bare (101) surface of anatase TiO$_{2}$, Cl atom (bonded to 3 F, and to O of the surface) of intact adsorbed ClF3, coverage 0.86 per nm² by r2SCAN ΔSCF on r2SCAN+rVV10 geometries (remark: not checked against measurements; at best metastable, as a reacted form is lower) -> initial-state part of the Cl 2p3/2 shift (relative to Cl bonded to 3 F in gaseous ClF3) -0.41 eV
conversion of adsorbed HCHO to adsorbed HCO plus adsorbed hydrogen on Ru(0001) covered beforehand by 1.3 DMBD per nm², 1.59 nm² cell, dmbd: 2,3-dimethylbutadiene by harmonic transition-state theory on rev-vdW-DF2 (remark: this method missed its lab check on clean surfaces' barriers; an adsorbed state may be short-lived) -> log10 of the backward rate constant in s⁻¹ (300 °C, per site at unit coverages) 8.8
trigonal Ni$_{2}$Al$_{3}$ (P$\bar{3}$m1), Ru$_\text{Ni}$ center, rich limits set by the pure elements or spontaneous vacancies, ignoring other compounds by PBEsol on r2SCAN geometries (remark: not checked against measurements) -> solution energy (Ni-rich, Ru from bulk Ru) 0.65 eV, solution energy (Al-rich, Ru from bulk Ru) -0.90 eV
reaction Si(NH$_{2}$)(OSiH$_{3}$)$_{2}$(NHSiH$_{3}$) + H$_{2}$O$_{2}$ → SiH$_{3}$(NH$_{2}$) + Si(NH$_{2}$)(OOH)(OSiH$_{3}$)$_{2}$ in aqueous solution, undissociated molecules at 1 mol/L in pure water, no explicit solvent by PBE0-D3(BJ)/SMD//B3LYP-D4 (remark: checked against only a few measurements) -> Gibbs energy of reaction at 25 °C -8.9 kJ/mol
regular Si-Si bond with added OH near the interface of SiO2 on Si(001) (model 2), 1.9 Å into the Si from interface 1 by HISS (remark: one site in one model; shallow levels aren't counted; a lower structure may be missing) -> stable charge across the gap of Si 1 e
the aqueous cleavage of the Si-N bond of Si(NH2)(OH)2-N(SiH3)2 (a cluster model of silicon nitride) by HF2⁻ with NH4⁺, 3 further explicit waters, etchant at 1 mol/L, its parts already together, associative path by PBE0-D3(BJ)/SMD//B3LYP-D4 (remark: this method missed its lab check; the change with temperature is unreliable; probably overstates the barrier, as another protonated group would leave first; ωB97M-V's Si-N barriers are far below those from measured etch rates) -> log10 of the Eyring rate per bond in s⁻¹ (80 °C, 1 mol/L of preassociated etchant) 6.7
zinc blende SiGe, Ir$_\text{Si}$ center, an ordered alloy, net spin 0 μB at charge +1 and 1 μB at charge 0 by r2SCAN + one-dimensional multiphonon theory with HSE06 coupling (remark: from an extrapolated curve; other routes probably dominate; such values missed their lab check badly, and real capture can be far faster) -> direct multiphonon capture cross-section at 300 K (hole capture at charge 0) 6.1e-18 cm²
crystalline SiO$_{2}$ in the α-cristobalite form, (101) face, with 4.9 F atoms/nm², ligand transfer F* + BI3 → I* + BFI2, which hands I to a top Si atom (originally bonded to 3 O and 1 F), 1.63 nm² cell by transition-state theory on rev-vdW-DF2//r2SCAN+rVV10 (remark: r2SCAN+rVV10 missed its lab check on barriers) -> log10 of the rate of crossing the barrier in s⁻¹ (from the gas at 1 Torr, per free site, 150 °C) -13.3, log10 of the rate of crossing the barrier in s⁻¹ (from the gas at 1 Torr, per free site, 250 °C) -10.8, log10 of the rate of crossing the barrier in s⁻¹ (from the gas at 1 Torr, per free site, 350 °C) -9.0, log10 of the rate constant of crossing the barrier in s⁻¹ (from the adsorbed state, 150 °C) -4.2, log10 of the rate constant of crossing the barrier in s⁻¹ (from the adsorbed state, 250 °C) -1.1, log10 of the rate constant of crossing the barrier in s⁻¹ (from the adsorbed state, 350 °C) 1.0
monoclinic zirconia (P2$_{1}$/c), Ta$_\text{Zr}$-V$_\text{O}$ associate, charge -3, on the O site with 3 Zr at 2.05 to 2.16 Å, atom: Zr with 6 O at 2.14 to 2.53 Å and 1 Ta at 2.77 Å, 1.9 Å from the defect by HSE06 ΔSCF on r2SCAN geometries (remark: such values missed their lab check, which had only other elements; less sure, as charge may have moved towards the hole) -> core-level Zr 3d binding-energy shift (relative to the perfect crystal) -3.48 eV
second transition state in the aqueous cleavage of the Si-N bond of Si(NHSiH$_{3}$)(NH$_{2}$)$_{2}$-NH$_{2}$ (a cluster model of silicon nitride) by water, 3 further explicit waters, in pure water, associative path; at this point: Si-N breaks by B3LYP-D4/C-PCM -> Si-N distance (bond to the leaving group) 2.715 Å, magnitude of the imaginary frequency 96 cm-1
reaction SiH3CH3* → CH3* + SiH3* on Si-terminated C54-TiSi2(111) precovered with 10.3 CH3 per nm², 1.36 nm² cell by r2SCAN+rVV10//rev-vdW-DF2 (remark: the same calculation in rev-vdW-DF2 missed its lab check on clean surfaces' barriers; the layer has a lower arrangement that the search missed; the surface itself rearranges; counts from the reactant's rearranged layer; may include a further rebuilding of the surface; the barrier may be too low, as DFT didn't follow the whole path) -> energy of the transition state relative to the gas-phase reactant 2.83 eV
orthorhombic zirconium disilicide (Cmcm), substrate-free layer, 0.84 nm thick, parallel to the (110) plane, 14 atomic layers, both faces Si-terminated and cut 0.37 Å above the next Si layer by RPBE on rescaled r2SCAN geometries (remark: not checked against measurements) -> excess energy over the bulk crystal (0 K, surplus atoms referred to diamond Si) 0.374 eV/atom, excess energy per nominal surface area (0 K, surplus atoms referred to diamond Si) 1.48 J/m²
polar orthorhombic (Pca21) ZrO2 with Er on 6.25% of the cation sites and compensating vacancies on 1.56% of the O sites, (001) film at -2% biaxial strain, one quasi-random Zr30Er2O63 cell, uniform polarization reversal through the tetragonal structure by DFT-PBEsol (remark: the same calculation in r2SCAN+rVV10 missed its lab check; real films switch at far lower fields) -> intrinsic coercive field from the path's steepest slope (forward) 7.6 MV/cm, intrinsic coercive field from the path's steepest slope (backward) 6.9 MV/cm
zinc blende boron nitride, C$_\text{N}$-V$_\text{N}$ associate, charge -1, spin 1/2, about Cs symmetry, nucleus: B with 4 N at 1.55 to 1.57 Å, 4.5 Å from the atom with the most spin by DFT-HSE06 (remark: in a test radical the isotropic part was over 25% off the all-electron value) -> principal ¹¹B hyperfine value (smallest in size) 6.67 MHz, principal ¹¹B hyperfine value (middle in size) 6.75 MHz, principal ¹¹B hyperfine value (largest in size) 9.26 MHz, core-polarization part of the isotropic ¹¹B hyperfine coupling 0.04 MHz
gaseous CoCp(CO)(SMe2), name: carbonyl(cyclopentadienyl)(dimethyl sulfide)cobalt by ωB97M-V//ωB97X-D3(BJ) (remark: a ground state's spin is unsure) -> ground-state spin multiplicity 1
reaction (CH3)2NNH2* → N(CH3)2* + NH2* on Mo(110) precovered with 4.5 N(CH3)2 per nm², 1.12 nm² cell by harmonic transition-state theory on optB88-vdW//rev-vdW-DF2 (remark: the same calculation in rev-vdW-DF2 missed its lab check on clean surfaces' barriers; the layer rearranges into a higher form than its reference, and a lower one may exist; only an estimate, as no saddle converged; may be too fast, as any rise to the separated fragments isn't counted) -> log10 of the forward rate constant in s⁻¹ (200 °C) 9.4, log10 of the forward rate constant in s⁻¹ (300 °C) 10.2, log10 of the forward rate constant in s⁻¹ (400 °C) 10.8